Calculated properties

compound; symmetry; system; method; remark; result
baylissite (K2Mg(CO3)2·4H2O); -; p-type carriers; r²SCAN + SOC; The holes are so heavy that they may hop rather than move in bands, which the calculation assumes; "highest power factor over relaxation time (300 K) 3.6 ×10¹⁰ W/(m K² s); highest power factor over relaxation time (600 K) 2.6 ×10¹⁰ W/(m K² s); highest power factor over relaxation time (900 K) 1.9 ×10¹⁰ W/(m K² s)"
beta-aluminum titanate; Cmcm, no. 63; mobile electrons; HSE06 + SOC; -; "highest power factor over relaxation time (300 K) 7.1 ×10¹⁰ W/(m K² s); highest power factor over relaxation time (600 K) 23 ×10¹⁰ W/(m K² s); highest power factor over relaxation time (900 K) 32 ×10¹⁰ W/(m K² s)"
hexagonal HfMn2Ba3O9; P63/mmc, no. 194; temp. 300 K; r²SCAN+U; -; "frequency below which heat is carried (50%) 58 cm-1; frequency below which heat is carried (90%) 231 cm-1"
rhombohedral InSbTe3; R3m, no. 160; -; r²SCAN+rVV10 and r²SCAN; signs depend on the cell's orientation; "piezoelectric stress coefficient (e15) 2.21 C/m²; piezoelectric stress coefficient (e22) 2.31 C/m²; piezoelectric stress coefficient (e31) 0.40 C/m²; piezoelectric stress coefficient (e33) 0.70 C/m²"
tetragonal K2MnF4 (potassium tetrafluoromanganate(II)); I4/mmm, no. 139; -; r²SCAN+U and HSE06; -; highest polar longitudinal frequency 496 cm-1
monoclinic LaAsO3; P21/m, no. 11; mobile electrons; HSE06 + SOC; -; "Seebeck coefficient at 300 K (doping 1e+18 per cm³) -543 μV/K; Seebeck coefficient at 300 K (doping 1e+19 per cm³) -347 μV/K; Seebeck coefficient at 300 K (doping 1e+20 per cm³) -166 μV/K; Seebeck coefficient at 300 K (doping 1e+21 per cm³) -55 μV/K"
triclinic CrPd2O6; P-1, no. 2; -; r²SCAN+rVV10; without LO-TO splitting; highest zone-center phonon 603 cm-1
MgV4O10; Amm2; -; r²SCAN+U; -; "percent change of axes for 1 percent of volume (a) 0.24; percent change of axes for 1 percent of volume (b) 0.10; percent change of axes for 1 percent of volume (c) 0.66"
tetragonal Ca4SrTe5; I4/mmm, no. 139; -; r²SCAN+rVV10; -; "rms displacement along one axis at 0 K (Sr) 0.043 Å; rms displacement along one axis at 0 K (Ca) 0.055 Å; rms displacement along one axis at 0 K (Te) 0.041 Å"
orthorhombic Ir2NbScSb2; Pmn21, no. 31; -; DFT (r2SCAN); -; "refractive indices for light polarised (along a) 4.004; refractive indices for light polarised (along b) 3.984; refractive indices for light polarised (along c) 3.993"
α-pentatantalum trisilicide; I4/mcm, no. 140; -; DFT (r2SCAN); -; "resistivity rise at 300 K 0.37 % per K; resistivity at 77 K 3.4 μΩ cm; current weighted mean free path at 300 K 7.9 nm; Drude lifetime at 300 K 13 fs; electronic thermal conductivity by Wiedemann Franz at 300 K 32 W/(m K); plasma energy 4.0 eV"
SnGeO4; Cmmm; -; DFT (r2SCAN); -; "electronic permittivity 4.14; ionic permittivity 8.39; refractive index 2.04; birefringence 0.083; reflectance below the gap 0.116; electronic polarisability 7.82 Å³ per formula unit"